Computed values

Cr3Co7 (#12) | PBEsol | DOS within ~0.2 eV of EF 1.319 states/eV per atom